{"compound": "orthorhombic antipolar ZrO2 (space group No. 61, Pbca) containing calcium on 3.12% and tungsten on 3.12% of its cation sites", "system": "unstressed, disorder represented by a single Zr30CaWO64 quasirandom cell", "method": "DFT (r2SCAN)", "remark": "not checked against measurements", "pseudocubic short-axis length [Å]": 5.048, "second-longest pseudocubic lattice parameter [Å]": 5.103, "longest pseudocubic axis [Å]": 5.268}
{"compound": "antipolar Pbca-Hf0.5Zr0.5O2 with 6.25% of the host cations replaced by magnesium and 3.12% of the oxygen sites left vacant to compensate", "system": "coherent with the (111) plane of the polar phase at 0% biaxial strain, in its own most stable orientation, one SQS supercell (Hf15Zr15Mg2O62)", "method": "DFT (r2SCAN)", "remark": "not checked against measurements", "pseudocubic short-axis length [Å]": 5.028, "second-longest pseudocubic lattice parameter [Å]": 5.101, "longest pseudocubic axis [Å]": 5.228}
{"compound": "Hf0.5Zr0.5O2, antipolar o-phase (Pbca), Sr on 3.12% of cation sites, 1.56% of O sites vacant for charge compensation and another 1.56% of O sites vacant without compensation", "system": "unstressed, disorder represented by a single Zr16Hf15SrO62 quasirandom cell", "method": "DFT (r2SCAN)", "remark": "not checked against measurements", "pseudocubic short-axis length [Å]": 5.034, "second-longest pseudocubic lattice parameter [Å]": 5.108, "longest pseudocubic axis [Å]": 5.263}
{"compound": "antipolar Pbca-Hf0.75Zr0.25O2 with 12.5% of the host cations replaced by gadolinium and 3.12% of the oxygen sites left vacant to compensate", "system": "unstressed, disorder represented by a single Hf21Zr7Gd4O62 quasirandom cell", "method": "DFT-LDA", "remark": "not checked against measurements", "pseudocubic short-axis length [Å]": 5.017, "second-longest pseudocubic lattice parameter [Å]": 5.076, "longest pseudocubic axis [Å]": 5.208}
{"compound": "antipolar Pbca-Hf0.5Zr0.5O2 with 6.25% of the host cations replaced by barium and 3.12% of the oxygen sites left vacant to compensate", "system": "coherent with the (111) plane of the polar phase at +2% biaxial strain, in its own most stable orientation, one SQS supercell (Hf15Zr15Ba2O62)", "method": "DFT (r2SCAN)", "remark": "not checked against measurements", "pseudocubic short-axis length [Å]": 5.072, "second-longest pseudocubic lattice parameter [Å]": 5.188, "longest pseudocubic axis [Å]": 5.347}
{"compound": "centrosymmetric orthorhombic (Pbcn) HfO2 with Ti dopants on 6.25% of the metal sites", "system": "coherent with the (001) plane of the polar phase at +1% biaxial strain, in its own most stable orientation, one SQS supercell (Hf30Ti2O64)", "method": "DFT-LDA", "remark": "not checked against measurements", "pseudocubic short-axis length [Å]": 5.008, "second-longest pseudocubic lattice parameter [Å]": 5.222, "longest pseudocubic axis [Å]": 5.493}
{"compound": "antipolar orthorhombic (Pbca) HfO2 with Ba on 3.12% of the cation sites and Mo on 3.12% of the cation sites", "system": "stress-free, one quasi-random Hf30BaMoO64 cell", "method": "r2SCAN+rVV10", "remark": "not checked against measurements", "pseudocubic short-axis length [Å]": 5.013, "second-longest pseudocubic lattice parameter [Å]": 5.070, "longest pseudocubic axis [Å]": 5.235}
{"compound": "antipolar orthorhombic (Pbca) HfO2 with La on 6.25% of the cation sites and compensating vacancies on 1.56% of the O sites", "system": "clamped to the polar phase's (001) plane at -3% biaxial strain, in its own lowest orientation, one quasi-random Hf30La2O63 cell", "method": "DFT (PBEsol)", "remark": "not checked against measurements", "pseudocubic short-axis length [Å]": 4.892, "second-longest pseudocubic lattice parameter [Å]": 5.101, "longest pseudocubic axis [Å]": 5.296}
{"compound": "Y-doped orthorhombic Pbcn HfO2 with 6.25% of cation sites doped and charge-compensating O vacancies on 1.56% of O sites", "system": "coherent with the (001) plane of the polar phase at -2% biaxial strain, in its own most stable orientation, one SQS supercell (Hf30Y2O63)", "method": "r2SCAN+rVV10", "remark": "not checked against measurements", "pseudocubic short-axis length [Å]": 4.934, "second-longest pseudocubic lattice parameter [Å]": 5.140, "longest pseudocubic axis [Å]": 5.680}
{"compound": "Ga-substituted polar orthorhombic Hf0.5Zr0.5O2 with Ga on 12.5% of cation sites and 3.12% of the O sites vacant to compensate it", "system": "coherent with the (111) plane of the polar phase at 0% biaxial strain, in its own most stable orientation, one SQS supercell (Hf14Zr14Ga4O62)", "method": "DFT-LDA", "remark": "not checked against measurements", "pseudocubic short-axis length [Å]": 4.971, "second-longest pseudocubic lattice parameter [Å]": 5.026, "longest pseudocubic axis [Å]": 5.189}
{"compound": "Sc-substituted polar orthorhombic ZrO2 with Sc on 12.5% of cation sites and 3.12% of the O sites vacant to compensate it", "system": "coherent with the (001) plane of the polar phase at -2% biaxial strain, in its own most stable orientation, one SQS supercell (Zr28Sc4O62)", "method": "DFT (r2SCAN)", "remark": "not checked against measurements", "pseudocubic short-axis length [Å]": 4.972, "second-longest pseudocubic lattice parameter [Å]": 5.146, "longest pseudocubic axis [Å]": 5.285}
{"compound": "thulium-doped Hf0.5Zr0.5O2, monoclinic P21/c polymorph, 6.25% cation-site substitution, 1.56% of O sites vacant as compensation", "system": "unstressed, disorder represented by a single Hf15Zr15Tm2O63 quasirandom cell", "method": "DFT-LDA", "remark": "not checked against measurements", "pseudocubic short-axis length [Å]": 5.098, "second-longest pseudocubic lattice parameter [Å]": 5.162, "longest pseudocubic axis [Å]": 5.252}
{"compound": "HfO2, tetragonal, S.G. P42/nmc, cation sites 3.12% Si and 3.12% Ce", "system": "unstressed, disorder represented by a single Hf30SiCeO64 quasirandom cell", "method": "DFT (r2SCAN)", "remark": "not checked against measurements; the tetragonal cell is distorted, and is tetragonal only on average", "pseudocubic short-axis length [Å]": 5.065, "second-longest pseudocubic lattice parameter [Å]": 5.088, "longest pseudocubic axis [Å]": 5.222}
{"compound": "aluminum-doped ZrO2, monoclinic P21/c polymorph, 12.5% cation-site substitution, 3.12% of O sites vacant as compensation", "system": "coherent with the (111) plane of the polar phase at +2% biaxial strain, in its own most stable orientation, one SQS supercell (Zr28Al4O62)", "method": "DFT (PBEsol)", "remark": "not checked against measurements", "pseudocubic short-axis length [Å]": 4.913, "second-longest pseudocubic lattice parameter [Å]": 5.103, "longest pseudocubic axis [Å]": 5.325}
{"compound": "Pbcn-phase Hf0.5Zr0.5O2 with Mg and W substituting 3.12% and 3.12% of the cations, respectively", "system": "unstressed, disorder represented by a single Hf15Zr15MgWO64 quasirandom cell", "method": "DFT (PBEsol)", "remark": "not checked against measurements", "pseudocubic short-axis length [Å]": 4.930, "second-longest pseudocubic lattice parameter [Å]": 5.194, "longest pseudocubic axis [Å]": 5.692}
{"compound": "Pbcn-phase HfO2 with Y and Nb substituting 6.25% and 6.25% of the cations, respectively", "system": "coherent with the (001) plane of the polar phase at -2% biaxial strain, in its own most stable orientation, one SQS supercell (Hf28Y2Nb2O64)", "method": "r2SCAN+rVV10", "remark": "not checked against measurements", "pseudocubic short-axis length [Å]": 4.930, "second-longest pseudocubic lattice parameter [Å]": 5.135, "longest pseudocubic axis [Å]": 5.730}